With optB88-vdW, we obtain for ScZrN2 in P4/mmm a lowest ω$_{opt}$(Γ) (< 0 if imaginary) of 240.2 1/cm.
Calculations on chalcopyrite MgSiN$_{2}$ with HISS yield a lowest ω$_{opt}$(Γ) (< 0 if imaginary) of 307.0 1/cm.
Calculations on TiAuIn in F-43m, no. 216 with LDA yield a lowest ω$_{opt}$(Γ) (< 0 if imaginary) of 181.5 1/cm.
Calculations on BaHN in Pnma, no. 62 with PET-MAD-S 1.6 (machine-learned potential) yield a lowest ω$_{opt}$(Γ) (< 0 if imaginary) of 41.18 1/cm.